Calculated properties

With PBEsol, we obtain for monoclinic InSc₃YN₅ (Cm) a volume of 12.1 Å³ per atom.